cadmium dolomite (MgCdC2O6), Ga dopant on a Mg site, 1 in 4 by r2SCAN => lattice constant a 4.793 Å, lattice parameter c 15.78 Å, doped-site bond distance d_avg, averaged over the 6 nearest neighbours 1.995 Å, volumetric strain based on volume per atom 1.422 %
D022 VNi3 [I4/mmm] by PBEsol => lattice constant a 3.479 Å, lattice parameter c 7.113 Å, ρ 8.758 g/cc, average distance from each atom to its closest neighbor 2.460 Å, shortest interatomic contact 2.460 Å; vs expt.: a = 3.55 Å (TiAl3 type (DO22))
As5 Ga2 In3 [Cm] by r2SCAN => lattice constant a 7.251 Å, cell length b 21.04 Å, lattice parameter c 4.190 Å
Cd3 Se2 Te1 [P2_1], P dopant on a Se site (site 1 of 2), 1 in 8 by PBEsol => lattice constant a 4.315 Å, cell length b 7.185 Å, lattice parameter c 11.70 Å, doped-site bond distance d_avg, averaged over the 4 nearest neighbours 2.485 Å, volumetric strain based on volume per atom -1.330 %
Ag2 Br1 Cl4 Cu3 [R3m] by PBE => lattice constant a 3.940 Å, lattice parameter c 51.50 Å, ρ 4.519 g/cc, average distance from each atom to its closest neighbor 2.415 Å, shortest interatomic contact 2.311 Å
Li5 Nb1 O5 [C2/m], Pb dopant on a Li site (site 2 of 3), 1 in 15 by PBEsol => lattice constant a 9.879 Å, cell length b 4.049 Å, lattice parameter c 5.907 Å, doped-site bond distance d_avg, averaged over the 5 nearest neighbours 2.437 Å, volumetric strain based on volume per atom 3.570 %
Ba1 Nb1 O6 Sr1 Zr1 [F-43m] by PBEsol => lattice constant a 8.206 Å
In3AsSb2 [P-3m1] by PBEsol => lattice constant a 4.102 Å, lattice parameter c 10.63 Å
O9 Pb3 Ti2 Zr1 [Pmm2] by PBEsol => lattice constant a 3.958 Å, cell length b 11.77 Å, lattice parameter c 4.290 Å
Ba2 O6 Ti1 Zr1 [Fm-3m] by PBE => lattice constant a 8.261 Å
Ga4Se3S [P3m1], Sn substituting for Ga (site 4 of 4), 1 in 16 by PBE+D3(BJ) => lattice constant a 3.767 Å, lattice parameter c 15.79 Å, doped-site bond distance d_avg, averaged over the 4 nearest neighbours 2.682 Å, volumetric strain based on volume per atom 1.526 %
Ag2 Cu3 Se4 [P-43m], Mg dopant on an Ag site (site 1 of 2), 1 in 8 by PBEsol => lattice constant a 5.739 Å, doped-site bond distance d_avg, averaged over the 4 nearest neighbours 2.443 Å, volumetric strain based on volume per atom -0.019 %
Ag1 Al1 [R-3m], In dopant on an Ag site, 1 in 16 by PBEsol => lattice constant a 2.945 Å, lattice parameter c 13.15 Å, doped-site bond distance d_avg, averaged over the 12 nearest neighbours 2.915 Å, volumetric strain based on volume per atom 1.768 %
ScInAl2O6 [R3] by PBEsol => lattice constant a 5.110 Å, lattice parameter c 13.25 Å, ρ 5.148 g/cc, average distance from each atom to its closest neighbor 1.925 Å, average nearest-neighbor distance around Al (CN = 6) 1.931 Å
Hf2 Si1 Sn1 [P2_1/m] by PBEsol => lattice constant a 5.347 Å, cell length b 3.908 Å, lattice parameter c 7.382 Å, ρ 10.85 g/cc, average distance from each atom to its closest neighbor 2.668 Å, β (conventional cell) 90.15 degrees
C2 Si1 Ti1 [P6_3mc] by PBE => lattice constant a 3.237 Å, lattice parameter c 10.42 Å
Cd5 S1 Se5 Zn1 [Cm] by PBE => lattice constant a 22.36 Å, cell length b 4.291 Å, lattice parameter c 7.448 Å, β (conventional cell) 109.4 degrees
AlGaTe2, sheet by r2SCAN => lattice constant a 4.084 Å, cell length b 10.05 Å, average distance from each atom to its closest neighbor 2.566 Å, thickness excluding van der Waals radii 3.583 Å, average nearest-neighbor distance around Al (CN = 4) 2.611 Å, average nearest-neighbor distance around Ga (CN = 4) 2.668 Å
PdNiAuAg [Cm] by PBE => lattice constant a 9.379 Å, cell length b 2.833 Å, lattice parameter c 4.787 Å, β (conventional cell) 102.8 degrees
half-Heusler YAuSn by r2SCAN => lattice constant a 6.699 Å
MoAs [P63/mmc], Sb substituting for Mo (site 2 of 2), 1 in 16 by r2SCAN => lattice constant a 3.393 Å, lattice parameter c 13.36 Å, doped-site bond distance d_avg, averaged over the 6 nearest neighbours 2.722 Å, volumetric strain based on volume per atom 2.973 %
Cd1 S2 Zn1 [P3m1] by PBE => lattice constant a 4.009 Å, lattice parameter c 26.50 Å
Al1 B1 N2 [P3m1] by PBEsol => lattice constant a 2.853 Å, lattice parameter c 4.675 Å, ρ 3.316 g/cc, average distance from each atom to its closest neighbor 1.641 Å, shortest interatomic contact 1.516 Å
Ni1 Pt1 Si2 [Pmn2_1], Fe dopant on a Ni site, 12.5% Fe by PBE => lattice constant a 3.506 Å, cell length b 5.379 Å, lattice parameter c 5.869 Å, doped-site bond distance d_avg, averaged over the 10 nearest neighbours 2.567 Å, volumetric strain based on volume per atom -0.340 %
ZrTiO4 [I41md] by PBE => lattice constant a 6.758 Å, lattice parameter c 6.241 Å, ρ 4.733 g/cc, average distance from each atom to its closest neighbor 1.983 Å, average nearest-neighbor distance around Zr (CN = 6) 2.102 Å; vs expt.: ZrTiO4 (orthorhombic, Pbcn): density 5.15 g/cm³ (theoretical density from unit cell)
tetragonal zirconium trialuminide, Ta dopant on a Zr site, 12.5% Ta by r2SCAN => lattice constant a 3.980 Å, lattice parameter c 17.15 Å, doped-site bond distance d_avg, averaged over the 12 nearest neighbours 2.862 Å, volumetric strain based on volume per atom -1.290 %
B2 C2 Y1 [P4/mbm], S dopant on a B site, 1 in 16 by PBEsol => lattice constant a 5.342 Å, lattice parameter c 3.555 Å, doped-site bond distance d_avg, averaged over the 3 nearest neighbours 1.761 Å, volumetric strain based on volume per atom 2.326 %
Ge5 N8 Si1 [R-3m], Al dopant on a Ge site (4-fold site), 1 in 10 by r2SCAN => lattice constant a 5.754 Å, lattice parameter c 14.14 Å, doped-site bond distance d_avg, averaged over the 4 nearest neighbours 1.895 Å, volumetric strain based on volume per atom 0.143 %
Fe5 Mn1 [P2/m] by PBEsol => lattice constant a 2.401 Å, cell length b 3.943 Å, lattice parameter c 6.831 Å, ρ 8.582 g/cc, average distance from each atom to its closest neighbor 2.398 Å, β (conventional cell) 90.03 degrees
Au2 Cu1 Sn3 [P-3m1] by PBE => lattice constant a 4.340 Å, lattice parameter c 16.39 Å
CoNiCu [P3m1], Li substituting for Cu, 11.1% Li by PBEsol => lattice constant a 2.458 Å, lattice parameter c 6.105 Å, doped-site bond distance d_avg, averaged over the 12 nearest neighbours 2.487 Å, volumetric strain based on volume per atom -0.206 %
Cr1 N5 Nb4 [I4/mmm] by PBEsol (remark: not the ground state) => lattice constant a 3.051 Å, lattice parameter c 21.89 Å, ρ 8.048 g/cc, average distance from each atom to its closest neighbor 2.121 Å, shortest interatomic contact 2.010 Å